Calculated properties

At the PBEsol on rescaled r2SCAN geometries level, cleavage through a sheet of Sc on Ga sites in the (10-10) plane of GaN (P63mc) (wurtzite structure, 1.51 Sc per nm² or 1 per 4 primitive cells of the plane, neutral cell, cut between atomic planes 1.84 Å apart, with Ga and N outermost on both sides) (remark: not checked against measurements) shows a change in the rigid work of separation per Sc atom (from the pure crystal's) of -0.45 eV, a peak traction (in rigid separation, estimated at r2SCAN's peak opening) of 34.7 GPa and a relative change in the peak traction (from the pure crystal's, estimated at r2SCAN's peak opening) of -3.9 %.